Computed values

Q: What does HSE06 give for Cu3AuZn (No. 15)?
A: The E_f is -0.11 eV per atom.

Task: estimate the SOGGA11 result for NbCoNiAl (F-43m).
Answer: E_f -0.40 eV per atom

Q: What does LDA give for ZrTiMn2Co2 (No. 115) (remark: doubtful: it includes the strain energy of another functional's geometry)?
A: The E_f is -0.31 eV per atom.

Task: estimate the rSCAN result for BeAg2GeTe3S (No. 1).
Answer: E_f -0.26 eV per atom

Q: What does r2SCAN give for CaCu2Sn2 (No. 139) (remark: doubtful: it includes the strain energy of another functional's geometry)?
A: The E_f is -0.30 eV per atom.

Task: estimate the RPA@r2SCAN result for MgMoIr2 (No. 123).
Answer: E_f -0.33 eV per atom

Q: What does revTPSS give for Hg2TeS (No. 123) (remark: doubtful: it includes the strain energy of another functional's geometry)?
A: The E_f is 0.05 eV per atom.

Task: estimate the PET-OMat-S (machine-learned potential) result for InB3N2As2 (No. 25) (remark: doubtful: it includes the strain energy of another functional's geometry).
Answer: E_f 0.38 eV per atom

Q: What does PBEsol give for Ni6CuAu (P2/m)?
A: The E_f is 0.09 eV per atom.

Task: estimate the PET-OMat-S (machine-learned potential) result for Pt3CuAl4 (Pmmm).
Answer: E_f -0.78 eV per atom

Task: estimate the AM05 result for Pt3AgCu2Al2 (No. 47) (remark: doubtful: it includes the strain energy of another functional's geometry).
Answer: E_f -0.55 eV per atom

Q: What does LDA give for NiAg3Cu4 (No. 25) (remark: doubtful: it includes the strain energy of another functional's geometry)?
A: The E_f is 0.12 eV per atom.